Calculated properties

Calculations on an ordered monolayer of the carboxylic acid C13H23F3O2 (R-COOH → RCOO* + ½ H2, R = 12,12,12-trifluorododecyl) on bare Co(0001) (3.17 molecules per nm², 1 per cell) with r2SCAN+rVV10 on rev-vdW-DF2 geometries (remark: not checked against measurements; uncertain by about 0.2 μB) yield a change in the ferromagnetic slab's spin moment on coating of 0.4 μB per molecule.

Calculations on the etch step (*Ge)2(*GeH)Ge(OH) + H2O(g) → (*Ge)2Ge(OH)2 + *GeH2 (H2O breaking the Ge-Ge dimer bond) on Ge(100)(2×1) with two H atoms per dimer (one on each Ge) (cell area 1.28 nm²) with HSE06-D3(BJ)//r2SCAN+rVV10 with a ωB97M-V cluster correction (remark: r2SCAN+rVV10 missed its lab check on barriers) yield an activation barrier (from the adsorbed state) of 1.32 eV, a transition-state energy (relative to the separated reactants) of 0.86 eV and a reverse barrier of 1.15 eV.

With HSE06 on r2SCAN geometries, we obtain for an O atom (bonded to 3 In and 1 Zn; 2.85 Å from the defect) at an O vacancy holding one H (charge -1; as H on metal; the missing O was bonded to 4 In; nearest metals In at 1.9 Å, In at 1.9 Å, In at 2.2 Å, In at 2.7 Å and In at 3.9 Å) in amorphous In-Ga-Zn oxide (In:Ga:Zn = 4:1:1) (remark: such values missed their lab check; a learned potential made the glass; it may ionize in a larger cell; metals trap two of the electrons, and in HSE06 such forms are almost never as stable as charge +1) a quadrupole coupling C_Q of ¹⁷O of 2.80 MHz.

Calculations on an O atom (bonded to 2 In and 2 Zn; 3.61 Å from the defect) at interstitial H (charge -1; as a hydroxyl; nearest metals Zn at 2.3 Å, Zn at 2.4 Å, In at 2.5 Å, Zn at 2.7 Å and Ga at 2.8 Å) in non-crystalline In–Ga–Zn oxide with [In]:[Ga]:[Zn] = 5:1:3 with r2SCAN meta-GGA (remark: not checked against measurements; a learned potential made the glass; the structure isn't a minimum in HSE06; it may ionize in a larger cell; metals trap two of the electrons, and in HSE06 such forms are almost never as stable as charge +1; includes a lasting rearrangement of the glass; without the cell's charged background, about 0.2 eV higher per unit of positive charge; with the core hole its sign may differ) yield an initial-state O 1s binding-energy shift (relative to its element's mean in the defect-free film) of -0.24 eV and an initial-state O 1s binding-energy shift (relative to the same atom without the defect) of -0.15 eV.

Calculations on a Zn atom (bonded to 4 O; 2.59 Å from the defect) at interstitial H (charge -1; as a hydroxyl; nearest metals Ga at 2.3 Å, Zn at 2.6 Å, In at 2.7 Å, Ga at 2.7 Å and Ga at 3.0 Å) in non-crystalline In–Ga–Zn oxide with [In]:[Ga]:[Zn] = 3:2:1 with r2SCAN meta-GGA (remark: not checked against measurements; a learned potential made the glass; it may ionize in a larger cell; metals trap two of the electrons, and in HSE06 such forms are almost never as stable as charge +1; without the cell's charged background, about 0.2 eV higher per unit of positive charge; with the core hole its sign may differ) yield an initial-state Zn 1s binding-energy shift (relative to its element's mean in the defect-free film) of 0.26 eV and an initial-state Zn 1s binding-energy shift (relative to the same atom without the defect) of -0.05 eV.

Calculations on the Zn_In-Ge_In associate in bixbyite In₂O₃ (space group Ia-3) (charge 0, on the In site with 6 O at 2.18 Å and the In site with 6 O at 2.13 to 2.23 Å, atom: O with 1 Ge at 1.88 Å and 2 In at 2.15 to 2.21 Å, 1.9 Å from the defect) with r2SCAN meta-GGA yield a Bader charge of O (ground state) of -1.29 e and a change in the Bader charge of O (from the perfect crystal) of 0.00 e.

With RPBE//rev-vdW-DF2, we obtain for the reaction Ru(Me-amd)2(CO)2* → Ru(Me-amd)(CO)2* + Me-amd* on Ru(0001) precovered with 3.8 NH per nm² (1.59 nm² cell, Me-amd: N,N'-dimethylacetamidinate) (remark: the barrier may be far too high, as the path may not begin at the reactant's lowest pose; the clean surface was searched harder than the layer; DFT didn't follow the whole path) an energy of the transition state less that on the clean surface, both relative to the gas of 1.47 eV.

Calculations on thermal ALD of Ni2Al3 on Al-terminated Ni2Al3(10-11) from Ni(EtCp)2, then AlI3, then H2 (doses: 10 Pa for 2 s then 100 Pa for 10 s then 100 Pa for 10 s, with 5 s purges) with a mean-field microkinetic model on optB88-vdW//rev-vdW-DF2 (worse than guessing on published processes) (remark: this model missed its lab check; the model has no sink for the precursor's carbon, so any that stays limits growth; no growth of Ni2Al3, with solid C favoured; that may be false, as this functional puts deposition too far uphill) yield a net Al growth per cycle (400 °C) of 0.00 atoms/nm² and a net Ni growth per cycle (400 °C) of 0.00 atoms/nm².

With r2SCAN meta-GGA, we obtain for an O atom (bonded to 3 Ga at 1.82 to 1.93 Å) in amorphous In-Ga-Zn oxide (In:Ga:Zn = 1:4:1) (defect-free, quenched sample 8) (remark: such values missed their lab check; a learned potential made the glass) a quadrupole coupling C_Q of ¹⁷O of 4.83 MHz and a field-gradient asymmetry η of 0.46.

Calculations on the reaction Hf-O + H2 → Hf-H + H-O of one molecule with one Hf-O bond in vitreous Hf₂Si₂O₅N₂ (at one 2.11 Å bond picked as typical, with the attacked Hf bonded to 4 O and 2 N, and the leaving O to 1 Si and 2 Hf at angles of 97° and 100° to the bond, in the product) with r2SCAN+rVV10 (remark: a learned potential made the glass; other bonds change too; the search may have missed a lower form) yield a distance from the attacked Hf to the leaving O of 3.32 Å, a distance from the attacked Hf to the molecule's attacking H of 1.90 Å, a distance from the molecule's attacking H to the transferred H of 1.82 Å and a distance from the leaving O to the transferred H of 0.99 Å.

Calculations on the Ti_Si-Cl_C associate in 4H-SiC (4H polytype, charge 0, spin 1/2, on the quasi-cubic site of C and the quasi-cubic site of Si, about Cs symmetry, nucleus: Ti with 4 C at 1.96 to 2.39 Å, 1 Cl at 2.41 Å and 1 Si at 2.64 Å, part of the defect and with the most spin) with PBEsol on HSE06 geometries (remark: the ground state is unsure) yield a net spin on the atom (in its Voronoi cell) of 0.594 electrons.

Calculations on an O atom (bonded to 3 In and 1 Zn; 3.58 Å from the defect) at interstitial H (charge -1; as a hydroxyl; nearest metals Zn at 2.4 Å, In at 2.4 Å, Zn at 2.4 Å, In at 2.5 Å and Zn at 2.9 Å) in non-crystalline In–Ga–Zn oxide with [In]:[Ga]:[Zn] = 5:1:6 with r2SCAN meta-GGA (remark: not checked against measurements; a learned potential made the glass; the structure isn't a minimum in HSE06; it may ionize in a larger cell; metals trap two of the electrons, and in HSE06 such forms are almost never as stable as charge +1; without the cell's charged background, about 0.2 eV higher per unit of positive charge; with the core hole its sign may differ) yield an initial-state O 1s binding-energy shift (relative to its element's mean in the defect-free film) of -0.07 eV and an initial-state O 1s binding-energy shift (relative to the same atom without the defect) of 0.09 eV.

Calculations on a surface Ta atom (bonded to 5 O, and to N of the adsorbate; 3.7 Å below the adsorbate-free surface's top heavy atom) beside the adsorbed product of the step O-Ti(NMe2)3* + H2O → O-Ti(NMe2)2(OH)* + HNMe2 (earlier: Ti(NMe2)4 binds at O-H and loses NMe2 as HNMe2) on a-Ta₂O₅ (4.7 OH/nm²) (θ = 0.79 nm⁻²) with PBEsol ΔSCF on r2SCAN+rVV10 geometries (remark: its lab check passed, but had no case like this; one small patch, and a learned potential made the glass; the surface is metastable, as it has a lower form; the product may have lower forms; less sure for a transition metal in a compound) yield a core-level Ta 4f7/2 binding-energy shift (relative to the substrate's own line) of -0.34 eV.

With HSE06 on r2SCAN geometries, we obtain for an O atom (bonded to 2 In and 1 Zn; to 3 In and 1 Zn without the defect; 2.15 Å from the defect) at an O vacancy (charge +2; the missing O was bonded to 2 In and 1 Zn; nearest metals Zn at 2.1 Å, In at 2.5 Å, In at 2.5 Å, Zn at 2.6 Å and In at 3.4 Å) in indium zinc oxide (amorphous, 5 In per 1 Zn) (remark: such values missed their lab check; a learned potential made the glass; the sign means little, as η is near 1) a quadrupole coupling C_Q of ¹⁷O of -3.60 MHz.

With r2SCAN+rVV10, we obtain for the reaction W-O + H2S → W-SH + H-O of one molecule with one W-O bond in amorphous WO3 (lowest found in a search over such bonds) (remark: this method missed its lab check on reaction energies; a learned potential made the glass; its cells are open ones, with large voids; the search is unsure in glasses with a metal; the attacked bond doesn't fully break) a reaction energy (from the free gas and the empty glass, negative if favourable) of -1.06 eV.

With r2SCAN+rVV10, we obtain for a shorted capacitor of wurtzite Ga0.67Sc0.33N (0001) between Al-ended NiAl(001) electrodes (8 cation planes thick, ordered alloy with zigzag chains of the rarer cation, CsCl-type NiAl strained to fit the film, abrupt single-domain model) (remark: not checked against measurements) an out-of-plane electric field in the film (negative if it opposes the polarization) of 5.8 MV/cm.